Calculations on Sr2Ca6SiGe3 (Pm) with N12 yield a mixing energy relative to SrCa3Ge2 and SrCa3Si2 in the Pmc21 structure of 1.718 meV/atom.